- AgBS2, (100) film, about 13 Å thick (on the ordered crystal's own axes), with Se for the outermost S: SCAN+rVV10 ionization potential 5.78 eV
- MgAu5Bi (space group P4/mmm, No. 123): LAK DOS near E_F (about ±0.4 eV) 0.347 states/eV per atom
- LaIrAl3, slab cut parallel to the (100) plane, ≈9 Å thick, Al → Ga substitution at the outermost Al sites: HISS+SOC (remark: doubtful) DOS near E_F (about ±0.2 eV) 0.464 states/eV per atom
- Ta3V4Sn (space group P4/mmm), neutral Sn vacancy, 32-atom cell: HSEsol DOS near E_F (about ±0.4 eV) 0.859 states/eV per atom
- YIr4Ge6 (space group I-42m), (100) surface, 9.9 Å film: HISS DOS near E_F (about ±0.2 eV) 0.252 states/eV per atom
- NaTaBr6 (space group C2/m): DFT-LDA (remark: doubtful) electron band mass 1.24 m0
- (100) In3Al2P4As surface (space group C2, No. 5), 18.2 Å slab: HSE06 hybrid DFT ionization potential 4.88 eV
- Ac2MnO2Se2 (space group P-1, No. 2), neutral Se vacancy (V_Se), 28-atom supercell: r2SCAN+rVV10 net spin magnetic moment per cell 0.000 μ_B, highest spin moment of any atom 4.172 μ_B
- hcp Ru (space group P6_3/mmc, No. 194), substitutional Ag atom (Ag_Ru), 6.25% Ag substitution: LDA (VWN) DOS near E_F (about ±0.4 eV) 0.933 states/eV per atom
- MgHgS2, (010) film, about 9 Å thick (on the ordered crystal's own axes): HSE06 hybrid DFT calculated E_gap 2.31 eV
- Co8Cu (space group I4/mmm, No. 139): SevenNet-l3i5 (machine-learned potential) bulk modulus B_0 161 GPa
- (100) ZrTi2Nb6 surface (space group C2/m, No. 12), 9.6 Å slab: r2SCAN+SOC surface energy γ 2.49 J/m^2